gas-phase ligand exchange Ni(CH2CHCH2)Cp + Al(N(CH3)2)3 → Ni(N(CH3)2)Cp + Al(CH2CHCH2)(N(CH3)2)2 by PW6B95-D3(BJ)//ωB97X-D3(BJ) (remark: not checked against measurements) -> ΔH_rxn at 298 K 113.5 kJ/mol
gas-phase abstraction reaction of WO₂Cl₂ with GeH₃ to give WO₂Cl and GeH₃Cl by CCSD(T)//ωB97X-D3(BJ) (remark: the same calculation in ωB97M-V missed its lab check on transition metals' reaction enthalpies; strong spin-orbit coupling is left out) -> ΔH_rxn at 298 K 36.1 kJ/mol
gas-phase protolysis Ni(CH2CHCH2)Cp + HBr → Ni(CH2CHCH2)Br + CpH by PW6B95-D3(BJ)//ωB97X-D3(BJ) (remark: the same calculation in ωB97M-V missed its lab check on transition metals' reaction enthalpies) -> ΔH_rxn at 298 K 32.2 kJ/mol
homogeneous gas-phase abstraction Ru(C4H6)(C6H5C2H5) + NH₂ → Ru(cyclo[C(CHCH₃)CHCHCHCHCH])(CH₂CHCHCH₂) + NH₃, PhEt: ethylbenzene by PBE0-D3(BJ)//ωB97X-D3(BJ) (remark: the same calculation in ωB97M-V missed its lab check on transition metals' reaction enthalpies) -> ΔH_rxn at 298 K -77.0 kJ/mol
the gas-phase abstraction Nb(CH3)3Cl2 + NH2 → Nb(CH2)(CH3)2Cl2 + NH3 by ωB97M-V//ωB97X-D3(BJ) (remark: this method missed its lab check on transition metals' reaction enthalpies; a species has a lower, rearranged form) -> ΔH_rxn at 298 K -41.9 kJ/mol, Gibbs free energy of reaction at 100 °C and 1 bar -46.3 kJ/mol, Gibbs free energy of reaction at 200 °C and 1 bar -47.8 kJ/mol, Gibbs free energy of reaction at 300 °C and 1 bar -49.3 kJ/mol, Gibbs free energy of reaction at 400 °C and 1 bar -50.9 kJ/mol
the gas-phase protolysis InCl2F + HF → InClF2 + HCl by CCSD(T)//ωB97X-D3(BJ) -> ΔH_rxn at 298 K 58.6 kJ/mol
vapor-phase conversion of IrH(PF₃)₃ and N₂O to IrH(O)(PF₃)₃ and N₂ via oxygen transfer by ωB97M-V//ωB97X-D3(BJ) (remark: this method missed its lab check on transition metals' reaction enthalpies; a species has a lower, rearranged form; strong spin-orbit coupling is left out; a species is a high-lying triplet, not what would really form) -> ΔH_rxn at 298 K -35.2 kJ/mol, Gibbs free energy of reaction at 100 °C and 1 bar -35.6 kJ/mol, Gibbs free energy of reaction at 200 °C and 1 bar -35.6 kJ/mol, Gibbs free energy of reaction at 300 °C and 1 bar -35.7 kJ/mol, Gibbs free energy of reaction at 400 °C and 1 bar -35.9 kJ/mol
ligand-exchange pathway from Ta(CH₃)₄Cl + Al(CH₃)₃ to Ta(CH₃)₅ + Al(CH₃)₂Cl in the gas phase by CCSD(T)//ωB97X-D3(BJ) (remark: not checked against measurements) -> ΔH_rxn at 298 K 14.2 kJ/mol